RPBE at r²SCAN's lattice gives La-site C (C_{La}) in hexagonal lanthanum oxide (charge +1, at a 4-fold site of O, 4-fold site of O and a 4-fold site of O, C1 symmetry, local vibrational mode: the 2nd highest of 6) (remark: its lab check passed, but had no case like this; the structure may be metastable in r2SCAN) a harmonic wavenumber of 1285 cm-1.
RPBE//rev-vdW-DF2 predicts that the bond-breaking step CHCHC* → CHC* + CH* on the Al/Cu-terminated (101) slab of θ-CuAl2 has an activation barrier from the adsorbed reactant of 1.56 eV.
r²SCAN with a full core hole predicts that an O atom (neighbours Ga at 1.80 Å (which has 4 O), Ga at 1.87 Å (4 O), Ga at 2.13 Å (6 O)) in amorphous Ga2O3 (defect-free, quenched sample 8, 1 eV broadening, energy scale calibrated to ZnO's measured peak) (remark: not checked against measurements; a learned potential made the glass) has a peak cross-section of the O K-edge absorption (1st of 2 peaks) of 0.87 Mb and a peak cross-section of the O K-edge absorption (2nd of 2 peaks) of 1.03 Mb.
G0W0@ωB97X-D3(BJ)//ωB97X-D3(BJ) gives gaseous AsH2(OH) (name: hydroxyarsine) a binding energy of occupied level 1 (counted from the highest, with levels of like energy grouped) of 10.5 eV, a binding energy of occupied level 2 (counted from the highest, with levels of like energy grouped) of 11.5 eV, a binding energy of occupied level 3 (counted from the highest, with levels of like energy grouped) of 13.1 eV, a binding energy of occupied level 4 (counted from the highest, with levels of like energy grouped) of 14.0 eV and a binding energy of occupied level 5 (counted from the highest, with levels of like energy grouped) of 16.9 eV.
PW6B95-D3(BJ)//ωB97X-D3(BJ) gives the product complex of the gas-phase protolysis TaCp(CO)4 + PH3 → Ta(PH2)(CO)4 + CpH (singlet) (remark: not checked against measurements) an enthalpy at 298 K relative to the separated reactants of 83.9 kJ/mol.
r²SCAN+rVV10 predicts that an α-In2Se3-type monolayer of In2SSe2 (Se-In-S-In-Se from the bottom) (uniform polarization reversal at fixed lattice, starting with the fourfold metal below and sixfold above, s is the path length over all atoms) (remark: not checked against measurements) has a height of the middle anion above the metals' mean at s = 2.19 Å of 0.07 Å and a height of the middle anion above the metals' mean at s = 2.45 Å of 0.00 Å.
rev-vdW-DF2 on r²SCAN+rVV10 geometries gives the reaction B-N + H2S → B-SH + H-N of one molecule with one B-N bond in sp²-bonded amorphous phase of BN (for the bond with the lowest-energy transition state found) (remark: barely checked against measurements; the glass is a bond-switching model; probably about 0.2 eV too low, to judge by coupled cluster on molecules) an activation barrier (from the molecule's lowest state beside the bond) of 0.43 eV.
r²SCAN with a full core hole predicts that an O atom (neighbours Ga at 1.84 Å (which has 4 O), Ga at 1.88 Å (4 O), Ga at 2.00 Å (6 O)) in indium gallium oxide (amorphous, 1 In per 2 Ga) (pristine structure from quench run 8, 1 eV line broadening, absolute energy scale set by the measured peak of ZnO) (remark: such values missed their lab check; a learned potential made the glass) has an onset of the O K-edge absorption (where the cross-section reaches 0.25 Mb) of 532.93 eV, a centroid of the O K-edge absorption (over 528 to 548 eV) of 538.69 eV, a peak energy of the O K-edge absorption (1st of 2 peaks) of 535.3 eV and a peak energy of the O K-edge absorption (2nd of 2 peaks) of 539.8 eV.